First-principles data

According to r²SCAN, Y2CoNi4Sn3 intermetallic (P-4m2) has a heat of formation of -0.4 eV atom⁻¹.